Computed values

compound, space group, method, E_form [eV per atom]
tetragonal Ba1 Te2, "I4/mcm, #140", DFT-r2SCAN, -1.4